Calculated properties

reaction NbCp(CO)* → Nb(CO)* + (Cp)* on Si-terminated NbSi2(10-12)
functional: rev-vdW-DF2
remark: this method missed its lab check; the surface itself rearranges; the barrier may be too low, as DFT didn't follow the whole path
Ea from the adsorbed reactant: 2.94 eV

CH3CH2CH2CH* → CH3CH2CH2C* + H* on the Si-terminated CoSi2(111) surface
functional: rev-vdW-DF2
remark: this method missed its lab check
Ea from the adsorbed reactant: 1.37 eV

the reaction cyclo[CCHCHCHCH]* → CHCHCHCCH* on Ru(10-11)
functional: optB88-vdW//rev-vdW-DF2
remark: the same calculation in rev-vdW-DF2 missed its lab check
Ea from the adsorbed reactant: 0.49 eV

step c-[CH2CH2CHCHCH](ad) → CpH(ad) + H(ad) on the (111) facet of Mo
functional: RPBE//rev-vdW-DF2
Ea from the adsorbed reactant: 0.24 eV

dissociation of adsorbed Ir(C2H4) into adsorbed Ir and C2H4 on the Si-terminated (011) surface of IrSi (lattice parameters b < a < c)
functional: RPBE//rev-vdW-DF2
Ea from the adsorbed reactant: 1.33 eV

the reaction Mo(NH3)Cl4* → MoCl4* + NH3* on Mo/N-terminated β-Mo2N(001)
functional: RPBE//rev-vdW-DF2
remark: only an estimate, as no saddle converged
Ea from the adsorbed reactant: 0.81 eV

C2H2(ads) → 2 CH(ads) on Rh(111) with 11.9 preadsorbed O atoms per nm², 1.01 nm² surface supercell
functional: RPBE//rev-vdW-DF2
remark: the layer rearranges into a higher form than its reference, and a lower one may exist
Ea from the adsorbed reactant: 1.63 eV
activation energy of the reverse reaction from the separately adsorbed products: 1.76 eV

SiCl3I* → SiCl2I* + Cl* on the Si-terminated NiSi2(111) surface
functional: RPBE//rev-vdW-DF2
remark: the reactant is unbound in this method, so this means little
Ea from the adsorbed reactant: 1.05 eV

dissociation of adsorbed SiClF3 into adsorbed SiClF2 and F on Ni/Si-terminated NiSi(010) (b < a < c setting)
functional: RPBE//rev-vdW-DF2
remark: the reactant is unbound in this method, so this means little
Ea from the adsorbed reactant: 1.04 eV

the reaction CH3CH2CH2* → CH3CH2CH* + H* on Ir(211)
functional: optB88-vdW//rev-vdW-DF2
remark: the same calculation in rev-vdW-DF2 missed its lab check
Ea from the adsorbed reactant: 0.12 eV

the reaction CH3C(CH3)N* → CH3C(CH2)N* + H* on W(110)
functional: optB88-vdW//rev-vdW-DF2
remark: the same calculation in rev-vdW-DF2 missed its lab check
Ea from the adsorbed reactant: 0.65 eV

SiH2I* → SiH2* + I* on Si-terminated TiSi(210) (b < c < a)
functional: RPBE//rev-vdW-DF2
remark: the saddle has no imaginary mode on a rigid slab
Ea from the adsorbed reactant: 0.16 eV

CH2(a) → CH(a) + H(a) on TiN(100)-N/Ti
functional: rev-vdW-DF2
remark: this method missed its lab check
Ea from the adsorbed reactant: 1.05 eV

the reaction AlH2(CH3)* → AlH(CH3)* + H* on Al-terminated γ-TiAl(110)
functional: RPBE//rev-vdW-DF2
Ea from the adsorbed reactant: 0.01 eV
transition-state energy relative to the gas-phase reactant: -1.49 eV

PF3* → PF2* + F* on the Al-terminated RuAl(100) surface
functional: r2SCAN+rVV10//rev-vdW-DF2
remark: the same calculation in rev-vdW-DF2 missed its lab check; an adsorbate has partly split; the saddle has no imaginary mode on a rigid slab
Ea from the adsorbed reactant: 0.02 eV

the reaction CoCl2* → CoCl* + Cl* on Co/Si-terminated CoSi(100)
functional: rev-vdW-DF2
remark: this method missed its lab check
Ea from the adsorbed reactant: 0.65 eV
transition-state energy relative to the gas-phase reactant: -3.33 eV

loss of one H from BH2OC(CF3)(CHC(CF3)(O))* to form BHOC(CF3)(CHC(CF3)(O))* and H* on copper (111)
functional: optB88-vdW//rev-vdW-DF2
remark: the same calculation in rev-vdW-DF2 missed its lab check
Ea from the adsorbed reactant: 0.39 eV
transition-state energy relative to the gas-phase reactant: 0.12 eV

Al(CH3)3Cl(a) → Al(CH3)3(a) + Cl(a) on the Co(0001) facet
functional: optB88-vdW//rev-vdW-DF2
remark: the same calculation in rev-vdW-DF2 missed its lab check; a bond is so stretched that an adsorbate may be little more than its pieces; only an estimate, as no saddle converged; a reactant or product has no intact minimum
Ea from the adsorbed reactant: 0.16 eV

reaction AlH(Cp)* → AlH* + (Cp)* on Al-terminated θ-CuAl2(001)
functional: r2SCAN+rVV10//rev-vdW-DF2
remark: the same calculation in rev-vdW-DF2 missed its lab check
Ea from the adsorbed reactant: 0.38 eV

reaction chd* → cyclo[CH2CHCHCHCHCH]* + H* on Si-terminated tetragonal WSi2(112), chd: 1,3-cyclohexadiene
functional: r2SCAN+rVV10//rev-vdW-DF2
remark: the same calculation in rev-vdW-DF2 missed its lab check
Ea from the adsorbed reactant: 1.50 eV
transition-state energy relative to the gas-phase reactant: -0.82 eV

surface step CNH(ads) → NH(ads) + C(ads) on C54-phase TiSi2(111) with Si termination
functional: optB88-vdW//rev-vdW-DF2
remark: the same calculation in rev-vdW-DF2 missed its lab check; the surface itself rearranges
Ea from the adsorbed reactant: 0.57 eV

the reaction CH2CH* → CH2* + CH* on N-terminated ε-TaN(10-11)
functional: r2SCAN+rVV10//rev-vdW-DF2
remark: the same calculation in rev-vdW-DF2 missed its lab check
Ea from the adsorbed reactant: 1.28 eV

cyclo[CH2CH2CH2CHCH]* → cyclo[CH2CH2CHCHCH]* + H* on the Sc/Si-terminated ScSi(010) surface (axes c < a < b)
functional: r2SCAN+rVV10//rev-vdW-DF2
remark: the same calculation in rev-vdW-DF2 missed its lab check; the program warned about an electronic state
Ea from the adsorbed reactant: 0.73 eV
transition-state energy relative to the gas-phase reactant: -0.20 eV

Al(CH3)3F* → Al(CH3)3* + F* on the Al-terminated Al3Ti(110) surface
functional: rev-vdW-DF2
remark: this method missed its lab check
Ea from the adsorbed reactant: 0.75 eV